Simulation summary

tetragonal Mg2Hg3Te5 (space group I-4m2, No. 119) by r2SCAN (remark: without LO-TO splitting) => highest Γ-point phonon frequency 272 1/cm
fluorite-type AuIn2 by HISS (remark: without LO-TO splitting) => highest Γ-point phonon frequency 122 1/cm
rhombohedral LuGaF6 (space group R-3, No. 148) by r2SCAN (remark: without LO-TO splitting) => highest Γ-point phonon frequency 635 1/cm
YSi2 (space group P6/mmm) by PBEsol (remark: without LO-TO splitting) => highest Γ-point phonon frequency 416 1/cm
orthorhombic CoIrGe2 (space group Pmn21, No. 31), under uniaxial strain of +2% in the [010] direction, other dimensions fixed by HSE06 (remark: doubtful: it relaxed to a cell whose proportions differ from the given one's by over 8%; without LO-TO splitting) => highest Γ-point phonon frequency 311 1/cm
Be2SnGeAs4 (space group I-4), +1% biaxial strain in the (001) plane by r2SCAN (remark: without LO-TO splitting) => highest Γ-point phonon frequency 530 1/cm
TeSe3O (space group P1), +2% biaxial strain in the (010) plane by PBEsol (remark: without LO-TO splitting) => highest Γ-point phonon frequency 561 1/cm
rhombohedral Hg5Se4Te (space group R3m, No. 160) by PET-OMat-S (machine-learned potential) (remark: without LO-TO splitting) => highest Γ-point phonon frequency 160 1/cm
trigonal SrLaAg2Bi2 (space group P-3m1, No. 164) by r2SCAN (remark: without LO-TO splitting) => highest Γ-point phonon frequency 137 1/cm
tetragonal HfZrMo2Ge2 (space group I4mm, No. 107) by MACE-MPA-0 (machine-learned potential) (remark: without LO-TO splitting) => highest Γ-point phonon frequency 227 1/cm
monoclinic sodium hydrosulfide (NaHS) (space group P21/m, No. 11) by BEEF-vdW (remark: without LO-TO splitting) => highest Γ-point phonon frequency 2606 1/cm
pyrochlore Sc2Si2O7 (space group Fd-3m), -1% biaxial strain in the (111) plane by PBEsol (remark: without LO-TO splitting) => highest Γ-point phonon frequency 883 1/cm